{"formula": "WMoS4", "sg": "P-6m2", "xc": "DFT-r2SCAN", "powder d [pm/V]": 6.94, "largest d with pump and harmonic polarised alike [pm/V]": 10.1, "Miller ratio [pm/V]": 0.007}
{"formula": "KSn4(PO4)3", "sg": "R3c", "xc": "DFT-r2SCAN", "powder d [pm/V]": 1.22, "largest d with pump and harmonic polarised alike [pm/V]": 1.44, "Miller ratio [pm/V]": 0.103}